When Mg6GeO8 (space group Fm-3m) is calculated with v2-sregTM, the conduction-band effective mass is 0.36 m_0.
We ran HISS on Ti3NiRh2 (space group P4/mmm) and found that its theoretical E_gap is 0.0 eV.
When Al4GeHfO10 (space group Amm2) (at 5 GPa) is calculated with GGA-PBEsol, the lowest optical-branch frequency at the BZ center (negative for an imaginary mode) is 122.8 cm⁻¹.
When BaInSb (space group P3m1) is calculated with r²SCAN, the lattice parameter along the a axis is 4.785 Å, the c is 5.534 Å, the crystallographic density D_x is 5.658 g/cc and the average nearest-neighbor distance is 3.175 Å.